Simulation summary

tantalum palladium silicide (Ta2PdSi2) [Immm, orthorhombic] by PET-OMat-S (machine-learned potential) → V/N 15 Å³ per atom